Computed values

| Crystal | Symmetry | observed | Method | Formation energy [eV per atom] |
|---|---|---|---|---|
| CaTeO3 (calcium tellurite) | Pca2_1 | CaTeO3 (phase not stated): formation enthalpy = -1123 kJ/mol | r2SCAN+rVV10 | -2.13 |
| InTlLiI3 | P2_1/m | - | r2SCAN+rVV10 | -0.82 |
| RuCu5Br12 | C2/m | - | r2SCAN+U+rVV10 | -0.44 |
| C13H10Br2N2O | C2/c | - | r2SCAN+rVV10 | -0.09 |
| ZrSc2Sr3As6 | C2/m | - | r2SCAN+rVV10 | -1.34 |
| Nb | Cccm | - | r²SCAN | 0.15 |
| RbMgVI6 | C2 | - | r2SCAN+U+rVV10 | -1.00 |
| Au5Rh2La5 | C2/m | - | r²SCAN | -0.84 |
| Zn6Au5Ag | Cmmm | - | r²SCAN | -0.20 |
| Sc4SiAsS2 | P2/m | - | r²SCAN | -1.67 |
| Ti3Pd2Zn3 | Immm | - | r²SCAN | -0.41 |
| Al2ZrB6 | P6/mmm | - | r²SCAN | -0.30 |
| ZrHTeBr | R3m | - | r2SCAN+rVV10 | -1.14 |
| MnCr2SbO8 | Cmmm | - | r2SCAN+U | -1.96 |
| ordered Ag2In2.5Ga0.5 | C2/m | - | r²SCAN | 0.03 |
| BaSrBiMgO6 | F-43m | - | r²SCAN | -2.15 |